Computed values

## amorphous SiO2 with 4.1 OH per nm², reaction [C4H12NSi]* + Ru(dmbd)(CO)3 → [C4H12NSi]Ru(dmbd)(CO)2* + CO (Ru(dmbd)(CO)3 = tricarbonyl(2,3-dimethylbutadiene)ruthenium) at a full inhibitor layer of bis(dimethylamino)dimethylsilane (bound by SiMe2(NMe2)2 + H* → SiC4H12N* + C2H7N; 2.1 per nm²), less one molecule per cell,, 1.45 nm² cell
r²SCAN+rVV10 results
remark: not checked against measurements; a higher saddle may lie on the way; an unconfirmed saddle; one patch of a glass that a learned potential made; the reference layer relaxed to a lower form; the slab has a lower form
apparent barrier (transition state vs. separated reactants): 1.21 eV
Ea from the adsorbed state: 1.85 eV

## ruthenium monosilicide [#221], unsupported (100) film with a thickness of 0.73 nm, made, 5 atomic planes, both outermost planes Si, [011] transport at 300 K
PBEsol on rescaled r²SCAN geometries results
remark: not checked against measurements
conductance per unit width in the ballistic limit (Fermi energy shifted by -0.2 eV): 7.94 G₀/nm
conductance per unit width in the ballistic limit (Fermi energy shifted by -0.1 eV): 8.56 G₀/nm
conductance per unit width in the ballistic limit (Fermi energy shifted by +0.1 eV): 7.85 G₀/nm
conductance per unit width in the ballistic limit (Fermi energy shifted by +0.2 eV): 7.49 G₀/nm

## slab model of the monoclinic HfO2 (110) surface (P21/c, free-standing, 5 cation layers), pristine surface
r²SCAN+rVV10 results
remark: this method missed its lab check
percentage change from bulk in the separation of cation layers 1 and 2 (labelled from the surface whose vacuum level is higher): -11.4 %
percentage change from bulk in the separation of cation layers 2 and 3 (labelled from the surface whose vacuum level is higher): 5.6 %
percentage change from bulk in the separation of cation layers 3 and 4 (labelled from the surface whose vacuum level is higher): 4.1 %
percentage change from bulk in the separation of cation layers 4 and 5 (labelled from the surface whose vacuum level is higher): -13.9 %

## two-atom system of uncharged Ca and Rb in free space, lowest-lying state found, measured from the free-atom dissociation limit
scalar-relativistic LDA results
remark: not checked against measurements
interaction potential at an internuclear distance of 0.6 Å: 765.8 eV
interaction potential at an internuclear distance of 0.7 Å: 480.9 eV
interaction potential at an internuclear distance of 0.8 Å: 314.0 eV
interaction potential at an internuclear distance of 0.9 Å: 207.2 eV
interaction potential at an internuclear distance of 1 Å: 138.4 eV
interaction potential at an internuclear distance of 1.1 Å: 95.12 eV

## C2/TiSi(210) adsorption system (Si-terminated surface, crystal axes chosen so that b < c < a)
rev-vdW-DF2 results
net Bader charge of the adsorbate: -1.86 e
adsorption-induced work function shift Δφ for a surface area of 0.97 nm² per adsorbate: 0.23 eV
highest harmonic wavenumber of the adsorbate: 1400 1/cm

## Hf(OiPr)4 adsorbed on amorphous Al2O3 with 7.2 OH per nm², coverage 0.45 × 10¹⁴ cm⁻², molecular state
r²SCAN+rVV10 results
remark: not checked against measurements; one small patch, and a learned potential made the glass; counts from the monomer, though the vapour can be largely dimers; the surface is metastable, as it has a lower form
adsorption energy, negative when adsorption is favourable: -2.72 eV

## the gas-phase ligand exchange ZrCl4 + SiH(CH3)3 → ZrHCl3 + SiCl(CH3)3
ωB97X-D3(BJ) results
entropy change from separated reactants to the transition state on the singlet potential energy surface at 298 K and 1 bar: -161.7 J/(mol K)
vibrational zero-point component of Δ‡H on the singlet PES referenced to the separated reactants: 3.5 kJ/mol

## gas-phase dissociation HfMeF3 → HfF3 + CH3
ωB97M-V//ωB97X-D3(BJ) results
remark: not checked against measurements
bond dissociation energy (BDE) at 0 K: 3.50 eV

## rhodium [#225], P_i diffusion, exposed to PH3 and H2 at 1 bar each, extrapolated from infinite dilution, ignoring compound formation
RPBE + harmonic transition-state theory on rescaled r²SCAN geometries and vibrations results
remark: not checked against measurements; the small cell strains the saddle, raising its energy
base-10 logarithm of the permeability in atoms per meter per second at 100 °C: -12.2
base-10 logarithm of the permeability in atoms per meter per second at 400 °C: 3.5
base-10 logarithm of the permeability in atoms per meter per second at 800 °C: 10.9

## wurtzite zinc oxide [#186], Cu_Zn, charge +1, spin 1, about C1 symmetry, nucleus: Cu with 4 O at 1.88 to 1.91 Å, part of the defect and with the most spin
DFT-HSE06 results
remark: transition-metal guests' couplings missed their lab check; much of the isotropic part may be the PAW potential's error; the orbital term is left out, and may be large
⁶³Cu isotropic hyperfine constant: -285 MHz

## hydroxylated (0001) slab of hexagonal La2O3 (OH coverage: 10.0 nm⁻²)
r²SCAN on r²SCAN+rVV10 geometries results
remark: one of several forms of this termination; the surface is metastable, as it has a lower form
out-of-plane ε∞ in the middle of a thin slab: 4.2

## reaction [Pd(NH3)3(H2O)]²⁺ + NH3 ⇌ [Pd(NH3)4]²⁺ + H2O in aqueous solution
LC-ωPBE-D3(BJ)/SMD//B3LYP-D4 with no outer waters results
remark: the same calculation in ωB97M-V/SMD missed its lab check; the method's mean absolute error on like measurements is 8.8 log units
log10 K_assoc at T = 25 °C: 10.3

## amorphous InGaZnO4 quenched at 3 K/ps, O atom (bonded to 3 In; 2.77 Å from the defect) at an O vacancy holding one H (charge -1; as H on metal; the missing O was bonded to 2 In and 1 Ga; nearest metals Ga at 1.7 Å, In at 1.8 Å, In at 2.2 Å, Ga at 3.3 Å and Zn at 3.5 Å)
DFT-r2SCAN results
remark: such values missed their lab check; a learned potential made the glass; it may ionize in a larger cell; metals trap two of the electrons, and in HSE06 such forms are almost never as stable as charge +1
¹⁷O quadrupolar coupling constant C_Q: 4.57 MHz
electric field gradient asymmetry parameter: 0.50

## adsorbed Ni(CH3NC(CH3)NCH2) on Ni(111)
rev-vdW-DF2 results
net Bader charge of the adsorbate: -0.27 e
adsorption-induced work function shift Δφ for a surface area of 0.85 nm² per adsorbate: -1.64 eV
highest harmonic wavenumber of the adsorbate: 3060 1/cm

## zincblende indium antimonide, Cr_In
r²SCAN+rVV10 with HSE06 band edges results
remark: a further charge may be stable; this method missed its lab check
sole stable charge state: 0.00 e

## gas-phase reaction MoCl5(NEt2) → MoCl5 + NEt2
a collision-limit estimate on CCSD(T)//PBE0-D3(BJ) results
remark: not checked against measurements
upper bound on log10(k∞/s⁻¹) at 200 °C: 2.1
upper bound on log10(k∞/s⁻¹) at 300 °C: 5.2
upper bound on log10(k∞/s⁻¹) at 400 °C: 7.3

## BBr3 + AlCl3 → BBr2Cl + AlBrCl2 ligand-exchange transition state in the gas phase, step 1 of 2 on the singlet surface
ωB97X-D3(BJ) results
d(B–Br) for the bond broken by the reaction: 2.01 angstrom
B-Br MBO (bond broken on reaction): 0.99
d(Al–Cl) for the bond broken by the reaction: 2.14 angstrom
Al-Cl MBO (bond broken on reaction): 0.98
B–Cl distance (bond formed in the reaction): 2.53 angstrom
MBO(B–Cl) for the bond formed during the reaction: 0.31

## [Zr(H3SiO4)(OH)3(H2O)2] species in an aqueous medium, distorted octahedral, singlet, ligand bound by 1 O, protonated at O ×3; ligand, in any protonation state: silicate
B3LYP-D4/C-PCM with no outer waters results
Zr–O(ligand) distance: 2.064 angstrom
min. bond length (Zr-OH): 2.005 angstrom
greatest zirconium–oxygen distance to coordinated OH⁻: 2.043 angstrom
minimum Zr–O(H2O) bond distance: 2.350 angstrom
maximum Zr–O(water) bond length: 2.381 angstrom

## gaseous HfCp(NMe2)⁻, doublet, anion of: (cyclopentadienyl)(dimethylamido)hafnium
PBE0-D3(BJ)//ωB97X-D3(BJ) results
electronic energy of the quartet relative to the doublet: 0.26 eV

## aqueous-phase reaction between HF2⁻ and SiH3–OSiH3 (hydrogen silsesquioxane cluster model) that breaks the Si–O bond, with 3 extra explicit water molecules and 1 M etchant, via an associative route
ωB97M-V/C-PCM//B3LYP-D4 results
remark: this method missed its lab check
G(reactant complex) − G(separated reactants) at 25 °C: 39.8 kJ/mol
first transition-state Gibbs energy referenced to infinitely separated reactants (silicon–fluorine bond formation and 2 hydrogen transfers, 25 °C): 64.3 kJ/mol
free energy of the adduct intermediate relative to the isolated reactants at 25 °C: 28.9 kJ/mol
Gibbs free energy ΔG at 25 °C of the second transition state, involving cleavage of the Si–O bond and 2 hydrogen transfers, referenced to infinitely separated reactants: 49.5 kJ/mol
ΔG(separated reactants → product complex) at 25 °C: 10.2 kJ/mol

## gaseous HfH2, name: hafnium dihydride
ωB97M-V//ωB97X-D3(BJ) results
remark: spin-contaminated
ΔE_relax (cation, neutral geometry → cation geometry): -0.25 eV
energy of the optimised anion relative to the vertically formed anion: -0.05 eV

## amorphous In-Zn-O with In:Zn = 5:1, In atom (bonded to 6 O at 2.14 to 2.39 Å), defect-free, melt-quenched sample 2
r²SCAN with semicore states results
remark: such values missed their lab check, which had only other elements; a learned potential made the glass; the sign means little, as η is near 1
¹¹⁵In C_Q: -136 MHz

## Rh5 cluster on Mo(110), unreacted adsorbed state
RPBE results
remark: the same calculation in r2SCAN+rVV10 missed its lab check
energy of the heaped or upright form less the flat-lying form: 2.57 eV

## bare tungsten(110), reaction Mo(NMe2)4 → Mo(NMe2)3* + NMe2* (Mo(NMe2)4 = tetrakis(dimethylamido)molybdenum), supercell area of 1.13 nm²
r²SCAN+rVV10 results
remark: other bonds change too
QTAIM charge of the reacting Mo atom at the transition state: 1.09 e
QTAIM charge of the reacting N atom at the transition state: -1.16 e

## an O vacancy near the interface of monoclinic HfO2(001) on amorphous SiO2, 3.5 Å into the monoclinic HfO2 from interface 2, at a site bonded to 3 Hf
DFT-HSE06 results
remark: one site in one model; this method missed its lab check
isotropic Hf-177 hyperfine coupling constant of the atom with the largest spin density, charge state +1: 162.9 MHz

## gas-phase oxidative addition CoCp(CO) + H2O → CoHCp(OH)(CO)
CCSD(T)//ωB97X-D3(BJ) results
remark: the same calculation in ωB97M-V missed its lab check on transition metals' reaction enthalpies; a large T1 diagnostic
ΔHr(T = 298 K): 5.0 kJ/mol

## zincblende indium arsenide, C_As, charge state -1, free-carrier scattering neglected, defect concentration 1 × 10²⁰ cm⁻³
HSE06 (partly with r²SCAN force constants) + T-matrix and Boltzmann transport results
remark: the same calculation in r2SCAN missed its lab check on dopants that give free carriers; the defect's scattering is probably a little low
lattice thermal conductivity reduction at 300 K: 25 %
added lattice thermal resistivity Δ(1/κL) at 300 K: 12 m K/kW

## KRh2P2 [#139], r2SCAN-optimized geometry
DFT-HSE06 results
(ρ₀λ)_a, constant mean free path: 17.3 ×10⁻¹⁶ Ω m²
c-axis ρ₀λ figure of merit in the constant-mean-free-path approximation: 306 ×10⁻¹⁶ Ω m²
ρ0λ from the directionally averaged conductivity in the constant-mean-free-path approximation: 25.2 ×10⁻¹⁶ Ω m²

## CH2CCHCCH* → CHCCHCCH* + H* on Al/Co-terminated CoAl(110)
harmonic transition-state theory on rev-vdW-DF2 results
remark: this method missed its lab check on barriers
lg(k_fwd/s⁻¹) at 200 °C: 9.7
lg(k_fwd/s⁻¹) at 300 °C: 10.2
lg(k_fwd/s⁻¹) at 400 °C: 10.6
log10 of the reverse reaction rate per site in s⁻¹ at unit coverages and 300 °C: 5.4
log10 γ at 300 °C, γ = reaction probability per gas-surface collision: 0.0

## gaseous [CuI]2, name: copper monoiodide dimer
r²SCAN-D4//ωB97X-D3(BJ) results
remark: not checked against measurements
adiabatic ionisation potential (AIP): 8.21 eV
adiabatic electron affinity (AEA) for forming the rearranged anion: 1.63 eV

## phosphosilicate glass with one P to eight Si (modelled as Si32P4O74), reaction Si-O + NH3 → Si-NH2 + H-O of one molecule with one Si-O bond, mean over 3 typical bonds
r²SCAN+rVV10 results
remark: barely checked against measurements; the glass is a bond-switching model; probably about 0.2 eV too low, to judge by coupled cluster on molecules; at some sites the attacked bond doesn't fully break; at some sites a higher saddle may lie on the way
energy of the transition state with respect to the separated reactants (free molecule and glass): 1.87 eV
Ea (from the molecule's lowest state next to the bond): 2.18 eV

## gas-phase reaction Y(tBu)3 → YH(tBu)2 + Me2C=CH2
transition-state theory on ωB97M(2)//PBE0-D3(BJ) results
remark: not checked against measurements; the saddle lies below the separated products
base-10 logarithm of the high-pressure limiting rate constant (in s⁻¹) at 200 °C: 6.5
base-10 logarithm of the high-pressure limiting rate constant (in s⁻¹) at 300 °C: 7.7
base-10 logarithm of the high-pressure limiting rate constant (in s⁻¹) at 400 °C: 8.5